Simulation summary

Heusler HoAu2In, (110)-oriented surface, 4.9 Å thick film by WC (remark: doubtful: it includes the strain energy of another functional's geometry) => surface energy 1.2 J/m2
Rh2NiIn3 (P-3m1, no. 164), (10-10)-oriented surface, 11.6 Å thick film by HSE12s => density of states within about 0.2 eV of the Fermi level 0.387 states/eV per atom
Ni2SeS3 (P-3m1) by rVV10 => formation energy -0.4 eV/atom
Pd2In3 (P-3m1, no. 164), (11-20)-oriented surface, 4.5 Å thick film by SCAN+rVV10 (remark: doubtful: it includes the strain energy of another functional's geometry) => surface energy 1.1 J/m2